Calculated properties

formula; system; functional; remark; result
amorphous In-Ga-Zn oxide (In:Ga:Zn = 1:3:2); "Ga atom (bonded to 4 O; to 5 O without the defect; 2.25 Å from the defect) at an O vacancy (charge 0; the missing O was bonded to 1 In, 2 Ga and 1 Zn; nearest metals In at 1.6 Å, Ga at 2.0 Å, Zn at 2.1 Å, Ga at 2.2 Å and Zn at 3.6 Å)"; LAK on r2SCAN geometries; "such values missed their lab check; a learned potential made the glass"; NQCC C_Q for Ga-71 22.8 MHz
non-crystalline Ga-Zn oxide of metal composition Ga:Zn = 5:1; "Ga atom (bonded to 4 O; 3.14 Å from the defect) at an O vacancy (charge 0; the missing O was bonded to 3 Ga; nearest metals Ga at 1.5 Å, Ga at 1.6 Å, Ga at 2.2 Å, Ga at 3.1 Å and Zn at 3.5 Å)"; LAK on r2SCAN geometries; "such values missed their lab check; a learned potential made the glass"; NQCC C_Q for Ga-71 9.6 MHz
corundum (Al2O3); Co at the Al position (Co_Al), M_tot = 0 μ_B at q = 0, M_tot = 1 μ_B at q = -1, metastable state at q = -1; r2SCAN + one-dimensional multiphonon theory with HSE06 coupling; "a lower electronic state was found; other routes probably dominate; such values missed their lab check badly, and real capture can be far faster"; σ_p(T = 300 K) for direct multiphonon capture of a hole at a defect of charge -1 2.5e-23 cm²
(0001)-oriented beta-Si3N4 with surface concentrations of 6.0 NH2/nm2 and 6.0 NH/nm2; reaction N-H* + SnCl4 → N-SnCl3* + HCl (first ligand exchange), simulation box cross-sectional area: 1.50 nm2; r2SCAN+rVV10; not checked against measurements; "energy change on reactant adsorption (adsorbed minus separated) -1.19 eV; energy of the separated products relative to the separated reactants 0.17 eV; energy of the adsorbed products relative to the separated reactants, prior to desorption 0.07 eV; desorption energy of the gas-phase product 0.10 eV"